First-principles data

Crystal	Symmetry	Functional	Wavelength of the reflectance dip [nm]	dip reflectivity R_dip [%]
Sc4IrAg	F-43m	r2SCAN	420	42
Er4RhIn	F-43m	r2SCAN	600	45
La6ScSe8	Fm-3m	r²SCAN+rVV10	660	11
YRh4B	P6/mmm	r2SCAN	560	59
cubic ThV₂Al₂₀	Fd3̄m	r2SCAN	430	60
Ti8ZnC4	C2/m	r2SCAN	460	40
Cu3CdFe4O12	Im-3	r²SCAN+U	530	25
tetragonal Ca₂InAl	P4/mmm	r2SCAN	540	51